Simulation summary

free pair of neutral helium and sodium atoms, head-on approach along the lowest potential curve found, at the stated c.m. energy | scalar-relativistic r²SCAN (remark: not checked against measurements) | distance of closest approach r0 at E = 1 eV 1.581 angstrom | distance of closest approach r0 at E = 3 eV 1.291 angstrom | distance of closest approach r0 at E = 10 eV 1.008 angstrom | distance of closest approach r0 at E = 30 eV 0.754 angstrom | distance of closest approach r0 at E = 100 eV 0.454 angstrom | distance of closest approach r0 at E = 300 eV 0.2724 angstrom